At the r2SCAN+rVV10 level, the intermetallic CaRh2Al2 (100) surface (space group P4/nmm) (8.5 Å thick film) (remark: doubtful: it includes the strain energy of another functional's geometry) shows a surface energy per unit area of 1.69 J m⁻². According to PET-OMAD-S (machine-learned potential), the intermetallic CaPtAuAl2 (100) surface (space group P4/nmm) (6.4 Å thick film) has a surface energy per unit area of 1.07 J m⁻². At the HSE06 level, the (100) surface of Na2AgCl3 (space group I4/mmm) (7.8 Å film) shows a surface energy per unit area of 0.29 J m⁻². According to PBEsol, the (001) surface of V4GaS8 (space group F-43m) (14.3 Å film) has a surface energy per unit area of 0.43 J m⁻². According to HSE06, the intermetallic Sc3Ir2In3 (10-10) surface (space group P-62m) (12.8 Å thick film) (remark: doubtful: it includes the strain energy of another functional's geometry) has a surface energy per unit area of 1.65 J m⁻². At the r2SCAN level, the (100) surface plane of titanium molybdenum nitride (TiMoN) (space group P4/nmm) (7.6 Å thick film) shows a surface energy per unit area of 2.77 J m⁻². According to r2SCAN, the (11-20) surface of SrYZn2Ga2 (space group P-3m1) (6.7 Å film) has a surface energy per unit area of 1.25 J m⁻². According to LDA, the (100) surface plane of barium sulfide (BaS3) (space group Aea2) (10.3 Å thick film) (remark: doubtful: it includes the strain energy of another functional's geometry) has a surface energy per unit area of 0.36 J m⁻².